First-principles data

Compound & System & Theory & Remark & Valence band edge of MoSe2 relative to the vacuum below the polar layer [eV] & Conduction band offset (MoSe2's edge minus the polar layer's) [eV] & Conduction band edge of MoSe2 relative to the vacuum below the polar layer [eV] \\
\hline
single-layer MoSe2 stacked on polar single-layer In2S3 with the α-In2Se3 structure & 2×2/√3×√3 interface, twist θ = 30°, polar sheet strained to commensurability, its P away from MoSe2, contact on its CN = 6 side & rev-vdW-DF2 with spin-orbit coupling & not checked against measurements; rough, as the gap is nearly or fully closed & -4.350 & 1.422 & -2.928 \\